Within MACE-MPA-0 (machine-learned potential), YInCO (R-3m) is found to have a Hill shear modulus of 54.22 GPa, a VRH Young's modulus of 142.0 GPa, an elastic stiffness coefficient c11 of 213.8 GPa, an elastic stiffness coefficient c12 of 77.49 GPa, an elastic stiffness coefficient c13 of 81.53 GPa and an elastic stiffness coefficient c33 of 209.0 GPa.
Ga2Se2S (Cm) ((100) in-plane biaxial strain of -3%) was studied in r²SCAN+D3(BJ)-ATM, where its E(ε) − E(0) equals 20.36 meV per atom and its direction-averaged in-plane stress σip (positive for tension) equals -4.996 GPa.
Within PBEsol, TaVCSi (P-3m1) is found to have a bulk modulus B of 224 GPa.
LiAgRuH6 (P-6m2) was studied in PBEsol, where its volume per atom equals 10.0 Å³/atom.
Within HSE06, BaVZnF6 (P312) is found to have a net magnetic moment μ of 0.33 Bohr magnetons per atom.
Ir3Ni2 (C2/m) was studied in PBEsol, where its Debye temperature from elastic constants equals 428.7 K.
Within LDA, ZrSnSe4 (C2/m) is found to have a N(E) within ~0.2 eV of EF of 0.280 states/eV per atom.
Within PBEsol, Ba2GaNbO6 (Fm-3m) ((111) in-plane biaxial strain of -1.5%) is found to have a calculated VBM–CBM gap of 3.40 eV.